Calculated properties

Task: estimate the r²SCAN result for a (110)-oriented Ag2 Be1 S4 Si1 surface (I-4, #82) (terminated by a half-occupied layer of AgBe, with S beneath, from the bulk band edges).
Answer: ionization potential 5.98 eV